Sn4P5N3 in R3 / WC (remark: doubtful: it includes the strain energy of another functional's geometry) / enthalpy of mixing ΔH_mix from the Pa-3 end members SnN2 and SnP2: 70.07 meV/atom